First-principles data

rutile GeO2 (P42/mnm) with Sb on 4.17% of the Ge sites (1.5×10²¹ cm⁻³), periodic array of neutral dopants, at the undoped r2SCAN lattice, no spin-orbit coupling by HSE06 on r2SCAN geometries (remark: this method missed its lab check; the Fermi level is uncertain) => EF − EV 4.851 eV, shift of the absorption edge to higher energy 1.371 eV
single substitutional Rh impurity in the surface plane of W(100) by BEEF-vdW on rescaled rev-vdW-DF2 geometries (remark: the same calculation in rev-vdW-DF2 missed its lab check on pure metals; a whole plane shifted sideways, so it may depend on the slab's size) => Rh-for-W substitution energy vs. solid rhodium and tungsten -1.28 eV, seg. energy (ref. like site at depth 4.6 Å, negative favors this site) -2.01 eV
Al1 N1, Sb at the N position, M_tot = 1 μ_B at q = +1, M_tot = 0 μ_B at q = 0 by DD-r2SCAN (remark: such values missed their lab check) => spectral width of the emission at T = 0 K (e⁻ capture, initial q = +1) 0.53 eV
aqueous cleavage of the Ga-O bond of Ga(OH)2(H2O)-OSn(OH)3 (a cluster model of an oxide of In, Ga, Zn or Sn, such as IGZO or ITO) by water, hydrolysis in pure water, 3 additional explicit water molecules by ωB97M-V/C-PCM//B3LYP-D4 (remark: this method missed its lab check; the metal has fewer neighbors than in many solids, so may react far more easily than its film; the metal may hold too few waters; ωB97M-V's barriers on metals are below measured ones; forms with a further bridge, which can be much lower, were left out) => Gibbs free energy barrier at 25 °C (largest rise from the reactants or any preceding minimum) 33.0 kJ mol⁻¹, log10 of the per-bond transition state theory rate in s⁻¹ at 25 °C in pure H2O 7.0
monoclinic HfO2 [P2_1/c], N at the O position paired with In at the Hf position, charge -1, spin 1/2, on the O site with 3 Hf at a mean 2.08 Å, about C1 symmetry, nucleus: In with 1 N at 2.11 Å and 5 O at 2.11 to 2.26 Å, part of the defect, 2.11 Å from the atom with the most spin by hybrid DFT (HSE06) (remark: this charge is never the stable one; the isotropic part lacks core polarization) => A_iso(¹¹⁵In) -220 MHz, axial hyperfine parameter b for indium-115 (with A∥ = a + 2b) 4.07 MHz
the reaction Ni(CH2CHCH2)* → Ni* + CH2CHCH2* on Al-terminated Ni2Al3(10-11) by harmonic transition-state theory on rev-vdW-DF2 (remark: this method missed its lab check on barriers) => lg(k_fwd/s⁻¹) at 200 °C 3.9, lg(k_fwd/s⁻¹) at 300 °C 5.4, lg(k_fwd/s⁻¹) at 400 °C 6.5, log10 of the site-normalized backward rate constant in s⁻¹ at unit coverages, 300 °C 6.5
gas-phase ligand exchange Ir(Me-amd)(CO)2 + SiH3N(CH3)2 → Ir(N(CH3)2)(CO)2 + SiH3N(C(CH3)(NCH3))(CH3), Me-amd: N,N'-dimethylacetamidinate by ωB97X-D3(BJ) => r_Ir–N (new bond in product 1) 1.91 Å, Mayer bond order of the first product's new iridium–nitrogen bond 1.10, Hirshfeld charge q(Ir) in the first product 0.06 e, length of the newly formed Si–N bond in the second product 1.76 Å, Mayer bond order of the new Si-N bond in the second product 1.14, Hirshfeld atomic charge of Si in the second reaction product 0.32 e
an O vacancy near the interface of nitrided SiO2 on Si(110), 3.4 Å into the amorphous SiO2 from interface 1, at a site bonded to 2 Si by TASK (remark: one site in one model; one charge is only metastable; the same calculation in HSE06 missed its lab check) => (+2/+1) charge transition level above the Si VBM -0.23 eV, (+2/0) charge transition level above the Si VBM -1.00 eV, (+1/0) charge transition level above the Si VBM -1.76 eV
gaseous GaCl2(hmds), name: (bis(trimethylsilyl)amido)dichlorogallium by G0W0@ωB97X-D3(BJ)//ωB97X-D3(BJ) (remark: not checked against measurements) => binding energy of occupied level 26 counted down from the HOMO, degenerate levels counted once 27.4 eV
amorphous In-Ga-Zn oxide (In:Ga:Zn = 1:2:1), Ga atom (bonded to 4 O at 1.81 to 1.93 Å), defect-free, quenched sample 7 by r2SCAN with semicore states (remark: such values missed their lab check; a learned potential made the glass) => ⁷¹Ga quadrupolar coupling constant C_Q 20.5 MHz
Ge at an Ti site in a-Ti35Al15N50, average over sites by DFT (r2SCAN) (remark: not checked against measurements; a learned potential made the glass; some hops don't start from their lowest state; sites were chosen for an easy hop of the host's atom) => jump barrier into an adjacent titanium vacancy 0.53 eV
Ga2 O3 [C2/m], β-Ga₂O₃-type cell with a longest and b shortest, β = 104°, compressive strain applied along [001], otherwise stress-free by DFT-PBEsol => compressive true stress σ_true at 0.8% compressive strain 1.71 GPa, compressive true stress σ_true at 2% compressive strain 4.38 GPa, compressive true stress σ_true at 4% compressive strain 8.79 GPa, compressive true stress σ_true at 6% compressive strain 13.4 GPa, compressive true stress σ_true at 8% compressive strain 18.1 GPa, compressive true stress σ_true at 10% compressive strain 23.3 GPa
RuO(OH)* → RuO2* + H* on Al/Ru-terminated RuAl(110) by RPBE//rev-vdW-DF2 => transition-state energy relative to the adsorbed reactant 0.93 eV
As1 Ga1 [F-43m], Ga vacancy at the Ga core of the 60° perfect dislocation, Burgers vector 1/2⟨110⟩, line along ⟨110⟩, glide plane (111), core structure: glide set, with a 5/7 ring and a single period, one defect per 16.0 Å of line by DFT (r2SCAN) (remark: this method missed its lab check in Si; includes the potential of a charged line, which depends on the cell) => binding energy to the dislocation (positive = attractive) for a mid-gap Fermi level, charge state -1 at the core and -2 in the bulk 2.29 eV, binding energy to the dislocation in charge state -1 (positive = attractive) 2.47 eV, binding energy to the dislocation in charge state -3 (positive = attractive) 1.51 eV
Ga1 N1, Ga vacancy paired with In at the Ga position, charge -2, spin 1/2, about Cs symmetry, nucleus: N with 3 Ga at 1.85 to 1.86 Å, 3.41 Å from the atom with the most spin, mean of 2 alike by hybrid DFT (HSE06) => ¹⁴N principal hyperfine coupling constant (smallest in magnitude) 1.83 MHz, ¹⁴N A-tensor eigenvalue of intermediate magnitude 1.84 MHz, principal ¹⁴N hyperfine coupling constant of largest magnitude 7.00 MHz, core-polarization contribution to the ¹⁴N isotropic hyperfine coupling constant -1.64 MHz
reaction [Hf(C2O4)(OH)4]²⁻ + C2H2O4 ⇌ [Hf(C2O4)2(OH)2(H2O)]²⁻ + H2O in aqueous solution, ligand, in any protonation state: oxalate by ωB97M-V/SMD//B3LYP-D4 with no outer waters (remark: not checked against measurements, and ωB97M-V/SMD's mean absolute error on binding constants is 9.3 log units) => log_10 K (25 °C) 18.8, ΔrG° at 25 °C -107.3 kJ mol⁻¹
4H-SiC, Mg at the Si position paired with Cl at the C position, 4H, q = +1, Cs symmetry by RPBE at r2SCAN's lattice (remark: the structure may be metastable in r2SCAN) => average distance between the defect Mg atom and 3 neighboring C atoms 2.014 Å
Rh(100) with adsorbed C2H5 by optB88-vdW//rev-vdW-DF2 (remark: the same calculation in rev-vdW-DF2 missed its lab check) => formation energy w.r.t. CH4(g) + H2(g) 0.85 eV
α-cristobalite SiO2(101) with a single-silanol density of 4.9 nm⁻², band of the bend of OH bonded to Hf (mixed with the torsion of OH bonded to Si; one mode per cell) at the reacting site after the step Hf-O-H* + AlMe3 → Hf-O-AlMe2* + CH4 (earlier: HfCl4 binds at O-H and loses Cl as HCl, then H2O replaces the grafted group's Cl with OH, releasing HCl (three times)), computational cell 1.6 nm² in area by r2SCAN+rVV10 (remark: such values missed their lab check in r2SCAN+rVV10; the product may have lower forms; less sure, as it couples to atoms that were held) => harmonic normal-mode frequency 470 cm⁻¹, harmonic band position after H → D exchange 363 cm⁻¹
a-InGaZnO (In:Ga:Zn = 1:3:6), In atom (bonded to 4 O; 3.96 Å from the defect) at an O vacancy holding two H (charge 0; as two H on metals; the missing O was bonded to 4 Zn; nearest metals Zn at 1.8 Å, Zn at 2.1 Å, Zn at 2.4 Å, Zn at 2.8 Å and Ga at 3.4 Å) by LAK on r2SCAN geometries (remark: such values missed their lab check, which had only other elements; a learned potential made the glass) => ¹¹⁵In NQCC (C_Q) -275 MHz
extra Sc atom in hydrogenated amorphous silicon carbide (SiC:H) with 42% H, charge state 0, averaged over the lowest-energy site in each cell by HSE06 on r2SCAN geometries (remark: not checked against measurements; the glass is a bond-switching model; charge or spin leaves the guest in some cells) => solution energy relative to a free scandium atom -3.14 eV
unpassivated, adsorbate-free Ge(001) surface, 2×1, reaction SnCl2(g) → SnCl2* (addition to dangling bonds; the Sn atom bridges the two sites) at the two atoms of one dimer (bare Ge and bare Ge), slab model with a 2.56 nm² lateral cell by r2SCAN+rVV10 (remark: not checked against measurements; one of the step's bonds has already formed) => reactant adsorption energy (negative if bound) -0.97 eV
Al1 N1 Ti2 [P6_3/mmc], MAX phase, [10-10] uniaxial tension, transverse stresses relaxed by DFT (r2SCAN) => strain perpendicular to both the pulling direction and [-12-10] at 1% axial extension -0.3 %, strain perpendicular to both the pulling direction and [-12-10] at 2.5% axial extension -0.6 %, strain perpendicular to both the pulling direction and [-12-10] at 5% axial extension -1.3 %, strain perpendicular to both the pulling direction and [-12-10] at 7.5% axial extension -1.9 %, strain perpendicular to both the pulling direction and [-12-10] at 10% axial extension -2.6 %, strain perpendicular to both the pulling direction and [-12-10] at 12.5% axial extension -3.3 %
Ta3N5 [Cmcm], interstitial K by r2SCAN with HSE06 band edges (remark: a lower state may be missing) => q_max (stable charge states) 1 e, minimum stable charge q_min 0.00 e
Mg1 O1, B at the Mg position paired with Al at the Mg position, charge +2, Cs symmetry, local vibrational mode: the 3rd highest of 4, mostly of atoms other than the defect's B and Al by HSE06 at r2SCAN's lattice (remark: its lab check passed, but had no case like this) => harmonic frequency calculated in the 78-atom host supercell with one k-point 879 cm⁻¹
gas-phase ligand exchange Cu(dmap)2 + SiH(CH3)3 → CuH(dmap) + Si(CH3)3(OCH(CH2N(CH3)2)(CH3)), dmap: 1-dimethylamino-2-propoxide by PBE0-D3(BJ)//ωB97X-D3(BJ) (remark: not checked against measurements; the saddle lies below the separated products) => H(TS) − H(separated reactants) at 298 K on the doublet (S = 1/2) surface 37.5 kJ mol⁻¹
amorphous oxide of In and Ga in the atomic ratio 2:1, Ga atom (bonded to 6 O; 3.42 Å from the defect) at an O vacancy (charge 0; the missing O was bonded to 2 In and 2 Ga; nearest metals Ga at 1.6 Å, Ga at 1.7 Å, In at 2.6 Å, In at 2.8 Å and Ga at 3.4 Å) by LAK on r2SCAN geometries (remark: such values missed their lab check; a learned potential made the glass; includes a lasting rearrangement of the glass) => ⁷¹Ga quadrupolar coupling constant C_Q 7.1 MHz
bare (111)-oriented iridium surface, ordered monolayer of the carboxylic acid C13H26O2 (R-COOH → RCOO* + ½ H2, R = dodecyl), 1-molecule cell, 3.93 molecules/nm² by rev-vdW-DF2 (remark: not checked against measurements) => WF of the uncoated surface 5.78 eV
aq. H2O2 oxidation of Cd(OH)(H2O)2-TeH (Cd-Te bond, CdTe cluster model), 1 M etchant, 3 extra explicit solvent waters, competing path to the lowest found, oxidation in multiple steps by ωB97M-V/C-PCM//B3LYP-D4 (remark: this method missed its lab check; probably too high, as this functional overestimates saddles with a long O-O bond; the metal has fewer neighbors than in many solids, so may react far more easily than its film; the metal may hold too few waters; ωB97M-V's barriers on metals are below measured ones) => Gibbs free energy barrier at 25 °C (largest rise from the reactants or any preceding minimum) 109.4 kJ mol⁻¹
the reaction Hf(MeCp)2(NH)* + H* → Hf(MeCp)(NH)* + MeCpH* on Hf/N-terminated HfN(100), MeCpH: 1-methylcyclopentadiene by harmonic transition-state theory on optB88-vdW//rev-vdW-DF2 (remark: the same calculation in rev-vdW-DF2 missed its lab check on barriers; an adsorbate's ring lies on the surface, and has nearly left its metal; the barrier may be far too high, as the path may not begin at the reactant's lowest pose; only an estimate, as no saddle converged) => lg(kf/s⁻¹) at 200 °C, site-normalised, unit coverages -3.8, lg(kf/s⁻¹) at 300 °C, site-normalised, unit coverages -0.9, lg(kf/s⁻¹) at 400 °C, site-normalised, unit coverages 1.2
cleavage of the Si-O bond of Si(OH)2-O by HF with HCl in aqueous solution, ring Si(OH)2O(SiH2O)2 (cluster model of strained SiO2), 3 additional explicit water molecules, 1 M preassociated etchant, associative pathway by r2SCAN-D4/SMD//B3LYP-D4 (remark: this method missed its lab check; the change with temperature is unreliable) => log10 of the pseudo-first-order Eyring rate constant per bond in s⁻¹ at 80 °C and 1 mol/L preassociated etchant 3.2
gaseous Si(SiH3)3, name: tris(silyl)silicon by G0W0@ωB97X-D3(BJ)//ωB97X-D3(BJ) (remark: not checked against measurements) => binding energy of occupied level 1 counted down from the HOMO, degenerate levels counted once 8.1 eV, binding energy of occupied level 2 counted down from the HOMO, degenerate levels counted once 10.1 eV, binding energy of occupied level 3 counted down from the HOMO, degenerate levels counted once 10.3 eV, binding energy of occupied level 4 counted down from the HOMO, degenerate levels counted once 12.6 eV, binding energy of occupied level 5 counted down from the HOMO, degenerate levels counted once 12.9 eV, binding energy of occupied level 6 counted down from the HOMO, degenerate levels counted once 14.6 eV